Simulation summary

## Hg3Zn4Se7 (I-4m2)
PBEsol results
remark: without LO-TO splitting
highest zone-center phonon: 220 cm-1